With PBE0, we obtain for orthorhombic SrWO4 [Cmc21] (remark: doubtful: it includes the strain energy of another functional's geometry) an energy relative to the I41/a phase of 93.00 meV atom⁻¹.
With N12-SX, we obtain for tetragonal YNbO4 [I41/amd] (remark: doubtful: it includes the strain energy of another functional's geometry) an energy relative to the I41/a phase of 96.00 meV atom⁻¹.